initially bare α-quartz SiO2(0001), closed by siloxane bridges, after adsorbing 2.8 HCl per nm² (1.44 nm² cell) was studied in r²SCAN+rVV10 (remark: a rebuilt layer, which a real surface needn't reach), where its broken back-bond count per simulation cell equals 4.
Within r²SCAN+rVV10, an initially bare In$_{2}$O$_{3}$(111) slab in the bixbyite structure with 1.7 O/nm² removed and 2 Br added in place of each (1.78 nm² cell) is found to have a broken back-bond count per simulation cell of 0.0.
hydrogen-modified NiSi(010) (initially bare, 21.3 adsorbed H/nm², Pnma indexing with b as the smallest lattice constant) (1.13 nm² cell) was studied in r²SCAN+rVV10 (remark: a rebuilt layer, which a real surface needn't reach; the starting surface has a lower form), where its broken back-bond count per simulation cell equals 10.
Within r²SCAN+rVV10, β-Si3N4(0001) with 6.0 F and 6.0 NH per nm², after replacing 4.0 N per nm² by 3 F each (1.50 nm² cell) (remark: a rebuilt layer, which a real surface needn't reach) is found to have a broken back-bond count per simulation cell of 11.